Task: estimate the hybrid DFT (HSE06) result for a pair made of Al replacing Si and a C monovacancy (Al_Si–V_C) in 3C-CSi (3C polytype, charge 0, spin 1/2, about Cs symmetry, nucleus: Si with 3 C at 1.86 to 1.91 Å, 3.22 Å from the atom with the most spin, mean of 2 alike).
Answer: Voronoi spin population of the atom 0.108 electrons, s contribution to the site's PAW-sphere spin magnetisation 0.009 electrons, spin-up minus spin-down p occupation in the atom's PAW sphere 0.027 electrons and d-projected spin magnetization within the atom's PAW sphere 0.008 electrons

Q: What does DD-PBE0 on HSE06 geometries give for a pair made of S on a lattice site and N at an interstitial site (S_Si–Nᵢ) in Si-I (charge 0, spin 1/2, about Cs symmetry, nucleus: Si with 1 S at 2.30 Å and 3 Si at 2.34 to 2.35 Å, 3.9 Å from the atom with the most spin) (remark: the cell is far too small for this state)?
A: The Voronoi spin population of the atom is 0.068 electrons.

Task: estimate the r2SCAN on HSE06 geometries result for Mn replacing Si (Mn_Si) in N₂OSi₂ (space group Cmc2₁) (charge +1, spin 1, about C1 symmetry, nucleus: N with 1 Mn at 1.76 Å and 2 Si at 1.76 Å, 1.76 Å from the atom with the most spin, the higher in isotropic coupling's size of 2 such).
Answer: Voronoi spin population of the atom 0.042 electrons

Task: estimate the hybrid DFT (HSE06) result for a pair made of Al replacing Zr and F replacing O (Al_Zr–F_O) in ordered Hf₀.₅Zr₀.₅O₂ (space group Pc) (polar orthorhombic phase, Hf and Zr in alternate (001) planes, charge -1, spin 1/2, on the O site with 1 Hf and 2 Zr at a mean 2.11 Å, about C1 symmetry, nucleus: Zr with 6 O at 2.08 to 2.44 Å and 1 F at 2.47 Å, with the most spin).
Answer: Voronoi spin population of the atom 0.460 electrons, s contribution to the site's PAW-sphere spin magnetisation 0.042 electrons, spin-up minus spin-down p occupation in the atom's PAW sphere -0.001 electrons, d-projected spin magnetization within the atom's PAW sphere 0.339 electrons and Nf↑ − Nf↓ in the atom's PAW sphere 0.001 electrons